Computed values

| compound | theory | remark | result |
|---|---|---|---|
| tetragonal RbAlF4(001) on top of monoclinic InTaO4(110), coincidence cell 2 | r²SCAN+rVV10 | - | interfacial work of separation 0.304 J/m^2; d_min (film–substrate) 2.71 Å; interface dipole potential step ΔV -1.27 eV |
| cubic ZrO2(110) on top of orthorhombic Zn2SnO4(010) [spinel (110)], coincidence cell 3 | r²SCAN+rVV10 | - | interfacial work of separation 2.65 J/m^2; d_min (film–substrate) 2.01 Å; interface dipole potential step ΔV -1.50 eV |
| Fd-3m SrPd2(111) on Fd-3m YPt2(111) | r²SCAN+rVV10 | - | interfacial work of separation 3.06 J/m^2; d_min (film–substrate) 2.74 Å; contact potential 0.339 eV |
| monoclinic HfSe3(001) on top of tetragonal InGaP2(001) [zincblende (100)] | r²SCAN+rVV10 | - | interfacial work of separation 0.273 J/m^2; d_min (film–substrate) 3.14 Å; interface dipole potential step ΔV -0.397 eV |
| hexagonal LiPd(0001) on top of tetragonal Ba2ZrS4(001) | r²SCAN+rVV10 | this method failed a lab check: work of separation | interfacial work of separation 1.04 J/m^2 |
| P63/mmc Sr(0001) on P6/mmm BaAg5(10-10) | r²SCAN+rVV10 | - | interfacial work of separation 1.64 J/m^2; d_min (film–substrate) 3.14 Å; contact potential -1.26 eV |
| cubic RbI(110) on top of cubic Lu2O3(110) | r²SCAN+rVV10 | - | interfacial work of separation 0.505 J/m^2; d_min (film–substrate) 2.69 Å; interface dipole potential step ΔV 0.0315 eV |
| cubic CuAu3(100) on top of monoclinic HfSe3(001) | r²SCAN+rVV10 | this method failed a lab check: work of separation | interfacial work of separation 1.13 J/m^2 |